Computed values

crystal	space group	case	measured	method	remark	result
tetragonal Rb2HgO2 (110)	I4/mmm	8.7 Å thick film	-	HSE12s+SOC	-	electron affinity 1.20 eV
Ag8In3	C2/m	(100) surface, 13.5 Å film	-	PET-OMAD-S (machine-learned potential)	-	surface energy 1.06 J/m²
cubic ZrNbW4	F-43m	point defect Hf_Zr, on 1 of 4 sublattice sites	-	r2SCAN	-	substitution energy -0.12 eV
cubic Pd7Cu	Fm-3m	-	-	r2SCAN	doubtful	density of states within about 0.4 eV of the Fermi level 1.334 states/eV per atom
tetragonal AgTlI2 (101)	I4/mcm	11.1 Å thick film	-	PBEsol	-	electron affinity 3.79 eV
orthorhombic BiInS3	Pnma	point defect Cd_Bi, on 1 of 8 sublattice sites	-	LDA	doubtful: it includes the strain energy of another functional's geometry	substitution energy 1.10 eV
tetragonal Sn5BiSb4	I4/mmm	-	-	PET-OMat-S (machine-learned potential)	-	shear modulus (Hill average) 20.82 GPa; Young's modulus (Hill average) 54.90 GPa; elastic constant C11 79.19 GPa; elastic constant C12 56.56 GPa; elastic constant C13 15.80 GPa; elastic constant C33 119.1 GPa
rock-salt GaN	Fm-3m	-	GaN (P63mc): band gap = 3.5 eV (bulk)	r2SCAN+D3(BJ)	-	calculated smallest direct gap 3.260 eV
monoclinic InSbS2Se	P21/m	sheet, 2L	-	HSE06+D3	-	ionization energy 6.24 eV
In6GaNAs6	P1	neutral As vacancy (site 5 of 6), 42-atom cell	-	r2SCAN	-	calculated gap between filled and empty levels 0.000 eV
monoclinic Ag7Au2	C2/m	-	-	HISS	-	calculated band gap 0.00 eV
TiSe2	P-3c1	sheet, 1 layer	-	MS1	-	ionization energy 5.37 eV
cubic Ti6In2Se	Fm-3m	-	-	PBEsol	-	formation energy -0.37 eV per atom
orthorhombic CoPt3Cu2 (110)	Pmm2	8.7 Å thick film	-	r2SCAN	-	magnetic moment 0.48 μB per atom
cubic double perovskite strontium aluminum niobate	-	point defect Sn_Nb, on 1 of 4 sublattice sites	-	HSE06	doubtful	largest spin moment on one atom 0.070 μB
SrCa2Al	-	(110) film, slab thickness of about 8 Å, surface indexed in the ordered cell	-	rMS-RPBEl	-	work function 2.72 eV
tetragonal disilicon carbide (110)	I41/amd	6.9 Å thick film	-	LDA	-	density of states within about 0.2 eV of the Fermi level 0.197 states/eV per atom
tetragonal VPd5Au2 (100)	I4/mmm	7.9 Å thick film	-	PET-OMat-S (machine-learned potential)	-	surface energy 1.43 J/m²
tetragonal Sr2Cu (101)	I4/mcm	5.1 Å thick film	-	HSEsol	-	work function 2.47 eV
VSi2	I4/mmm	Ge substituting for Si, 1 in 18	-	LDA	doubtful: it includes the strain energy of another functional's geometry	substitution energy 0.59 eV
orthorhombic ordered MoS1.5Te0.5	Pmm2	-	-	r2SCAN+rVV10	-	calculated widest gap near the Fermi level 0.507 eV; calculated gap between filled and empty levels 0.507 eV
triclinic Na2H4NiSe2O10	P-1	point defect Nb_Se, on 1 of 4 sublattice sites	-	r2SCAN	-	net spin moment of the cell 3 μB; largest spin moment on one atom 1.696 μB
monoclinic Sc2Ni6Si (110)	C2/m	8.6 Å thick film	-	HSE06	-	calculated band gap 0.00 eV
TiRh2	-	(010) film, roughly 12 Å in thickness, outermost Ti sites occupied by Ta	-	HSE06	-	work function 4.88 eV
monoclinic La2Cu2Ga	C2/m	point defect Zn_Cu, on 1 of 14 sublattice sites	-	HSE06	-	density of states within about 0.4 eV of the Fermi level 0.679 states/eV per atom
tetragonal SrZnSb2	P4/nmm	point defect Y_Sr, on 1 of 8 sublattice sites	-	PBEsol	doubtful	density of states within about 0.4 eV of the Fermi level 0.185 states/eV per atom
Mg4IrCu	I422	Ag substituting for Mg, 1 in 32	-	HSE06	doubtful: it includes the strain energy of another functional's geometry	substitution energy 0.56 eV
In5Al2P7	P1	Zn substituting for In (site 2 of 5), 1 in 10	-	r2SCAN	-	substitution energy 0.85 eV
AlB3N3As	Pm	-	-	HSE06	-	density of states within about 0.4 eV of the Fermi level 0.122 states/eV per atom
orthorhombic CsO2Cl (100)	Cmcm	6.5 Å thick film	-	r2SCAN	-	surface energy 0.22 J/m²
Ga3AlAs4	P-4m2	Se substituting for As (next to 2 Al and 2 Ga), 1 in 16	Ga0.75Al0.25As (alloy, F-43m): band gap = 1.81 eV (film, 300 K, direct, reflectivity)	HSE06	-	calculated widest gap near the Fermi level 1.444 eV; calculated gap between filled and empty levels 0.000 eV
tetragonal La2PtN2	I4/mmm	point defect C_N, on 1 of 10 sublattice sites	-	optB88-vdW	doubtful: it includes the strain energy of another functional's geometry	substitution energy 2.92 eV